With r2SCAN+rVV10, we obtain for Pnma TiB(001) on Pbam PbZrO3(001) a shortest nearest-neighbour distance across the interface of 1.51 Å and an interfacial dipole of 1.28 eV.